Computed values

NaSrCaInBr6 (space group R3) by hybrid DFT (HSE06) => mean electron effective mass 0.81 electron masses
scheelite LuNbO$_4$ by DFT (PBEsol) (remark: doubtful) => mean electron effective mass 2.11 electron masses
AlNbO$_6$Sr$_2$ (space group I4/m, no. 87) by DFT (PBEsol) => mean electron effective mass 0.89 electron masses
PdTl2Br6 (space group Fm-3m) by DFT-LDA (remark: doubtful: the gap is so narrow that the bands may be inverted) => mean electron effective mass 0.33 electron masses
Au$_4$BaO$_4$Sr (space group I$\bar{4}$m2, no. 119) by DFT (PBEsol) => mean electron effective mass 0.13 electron masses
CsGeIO$_6$ (space group P312, no. 149) by MS0 => mean electron effective mass 0.61 electron masses
GeMg$_2$N$_4$Si (space group Pc, no. 7) by optB88-vdW => mean electron effective mass 0.31 electron masses
Ge$_2$P$_6$SiZn$_3$ (space group C2, no. 5) by DFT (PBEsol) => mean electron effective mass 0.18 electron masses